Simulation summary

- hexagonal SnFe3, (10-10) facet: RPBE adsorption energy of O by RPBE -0.019 eV
- MgBiO3 (space group R3, No. 146): DFT (r2SCAN) calculated least direct gap 1.78 eV
- ZnCd2MgSe4 (space group I-4, No. 82): DFT (r2SCAN) bulk modulus 54 GPa
- trirutile Ta2MgO6: DFT (r2SCAN) density 7.81 g/cm³, energy above competing phases 6 meV/atom, cohesive energy 6.99 eV/atom
- CaAg5In (space group I-4m2): DFT (r2SCAN) magnetic moment 0.00 μB per atom
- Na2CdGe2Se6 (space group Cc): r²SCAN+rVV10 magnetic moment 0.00 μB per atom
- CuKSe (space group P63/mmc, No. 194): HSEsol magnetic moment 0.00 μB per atom
- SrCa4Au2O8 (space group I4/mmm): hybrid DFT (HSE06) calculated band gap 2.98 eV
- AgLaO2 (space group R-3m, No. 166): B3LYP magnetic moment 0.00 μB per atom
- SnAsTe3 (space group R3m, No. 160): DFT (r2SCAN) bulk modulus 26 GPa
- LiGa (space group Fd-3m), (110) surface: DFT (r2SCAN) work function 3.95 eV
- Ga2CaSb2O7 (space group R32, No. 155): hybrid DFT (HSE06) calculated band gap 4.26 eV
- Pt17WO36 (space group P-3m1): hybrid DFT (HSE06) calculated band gap 0.83 eV
- Sn3Ti5 (space group P63/mcm, No. 193), (11-22) facet: DFT (r2SCAN) work function 4.04 eV
- Hf3ZnN2 (space group P63/mmc, No. 194), Cl interstitial (Cl_i): DFT (r2SCAN) (remark: for that concentration alone, with the framework broken) binding energy of one added Cl atom 2.73 eV
- LiSn4Se5 (space group I4/m): r²SCAN+rVV10 formation energy -0.59 eV per atom